DFT results

scalar-relativistic r²SCAN predicts that a pair of neutral Al and Sc atoms in vacuum (spin treatment: unrestricted, state: lowest found) has a ⟨S²⟩ at 0.45 Å of 0.00, a ⟨S²⟩ at 0.5 Å of 0.00, a ⟨S²⟩ at 0.6 Å of 0.00, a ⟨S²⟩ at 0.7 Å of 0.00, a ⟨S²⟩ at 0.8 Å of 0.00 and a ⟨S²⟩ at 0.9 Å of 6.09. ωB97M-V//PBE0-D3(BJ) predicts that the gas-phase reaction ZnH(SH) → Zn + H2S (remark: not checked against measurements) has a ΔH_rxn at 298 K of 73.7 kJ mol⁻¹, a Gibbs free energy change of the reaction at 298 K and 1 bar of 44 kJ mol⁻¹, a Gibbs free energy change of the reaction at 500 K and 1 bar of 25 kJ mol⁻¹ and a Gibbs free energy change of the reaction at 700 K and 1 bar of 5 kJ mol⁻¹. r2SCAN predicts that a Ga atom (bonded to 4 O at 1.80 to 1.87 Å) (the lower in coupling of 2 such) in amorphous InGaZnO_x (In/Ga/Zn molar ratio 1/3/2) (pristine structure from quench run 7) (remark: such values missed their lab check; a learned potential made the glass) has a C_Q(⁷¹Ga) of -11.9 MHz and a η (EFG) of 0.79. r2SCAN gives an In atom (with a share of the trapped electrons; neighbours O at 2.10, 2.18, 2.21 and 2.22 Å; nearest metal Ga at 2.91 Å; 4.66 Å from the defect) at interstitial H (charge -1; as a hydroxyl; nearest metals Ga at 2.4 Å, Zn at 2.5 Å, Ga at 2.8 Å, Ga at 2.9 Å and In at 3.0 Å) in amorphous InGaZnO_x (In/Ga/Zn molar ratio 4/2/3) (remark: such values missed their lab check, which had only other elements; a learned potential made the glass; it may ionize in a larger cell; metals trap two of the electrons, and in HSE06 such forms are almost never as stable as charge +1; includes a lasting rearrangement of the glass; the sign means little, as η is near 1) a ¹¹⁵In nuclear quadrupole coupling constant (C_Q) of 290 MHz and a η (EFG) of 0.97.